According to r2SCAN, cleavage through a sheet of Nb on Ti sites in the (100) plane of TiN (space group Fm-3m) (2.79 Nb per nm² or 1 per 4 primitive cells of the plane, neutral cell, cut between atomic planes 2.12 Å apart, with Ti and N outermost on both sides, with Nb on the relaxed surface after cleaving) has a workfunction (of the face with Nb) of 2.77 eV.

At the r2SCAN level, (111) cleavage with Hf replacing Ir atoms at the fracture plane in cubic Ir (space group Fm-3m) (3.91 Hf atoms/nm² (1 per 4 primitive surface cells), charge-neutral supercell, cleaved between atomic layers 2.22 Å apart, Hf on the relaxed cleavage surface) shows a workfunction (of the face with Hf) of 4.92 eV.

At the r²SCAN+rVV10 on rescaled PBEsol geometries level, the (3-1-20) surface of hexagonal Co (space group P6$_{3}$/mmc) (miscut from (10-10), no reconstruction, short first interlayer spacing on the terrace, lowest-energy step-edge termination (PBEsol), minimum coordination number 7 at Co) (remark: not checked against measurements) shows a workfunction of 4.60 eV. In experiments on Co (hcp, P63/mmc), the work function is 5 eV.

At the r2SCAN level, the (0001) surface of hexagonal titanium silicide Ti$_{5}$Si$_{3}$ (space group P6$_{3}$/mcm) (Mn5Si3-type structure, 15.3 Å slab, relaxed in the 1×1 cell, cut between atomic planes 1.28 Å apart, with Ti outermost on one side and Ti and Si on the other) (remark: r2SCAN probably overstates the clean faces' magnetism) shows a workfunction (on the side cut with Ti outermost) of 3.06 eV and a workfunction (on the side cut with Ti and Si outermost) of 4.34 eV.

According to r2SCAN, (0001) cleavage with Zn replacing Ru atoms at the fracture plane in hexagonal Ru (space group P6$_{3}$/mmc) (3.95 Zn atoms/nm² (1 per 4 primitive surface cells), charge-neutral supercell, cleaved between atomic layers 2.13 Å apart, Zn on the relaxed cleavage surface) (remark: r2SCAN probably overstates the clean faces' magnetism) has a workfunction (of the face with Zn) of 4.84 eV.

According to LDA on rescaled PBEsol geometries, the (335) surface of cubic Pt (space group Fm-3m) (unreconstructed (111) vicinal) (remark: not checked against measurements) has a workfunction of 5.94 eV. In the lab, Pt (fcc, Fm-3m) shows a work function of 5.65 eV (298 K).

At the r2SCAN level, (100) cleavage with Se replacing Cu atoms at the fracture plane in cubic Cu (space group Fm-3m) (3.92 Se atoms/nm² (1 per 4 primitive surface cells), charge-neutral supercell, cleaved between atomic layers 1.79 Å apart, Se on the relaxed cleavage surface) shows a workfunction (of the face with Se) of 4.61 eV.

According to r2SCAN, the (111) surface of cubic aluminum antimonide AlSb (space group F-43m) (21.4 Å thick slab with Al- and Sb-terminated faces, cleaved between planes 2.67 Å apart, relaxed in a (1×1) surface cell) (remark: the clean faces are a reconstruction, which may need heat to form; may depend on the slab's thickness) has a workfunction (on the side cut with Al outermost) of 4.20 eV and a workfunction (on the side cut with Sb outermost) of 5.00 eV.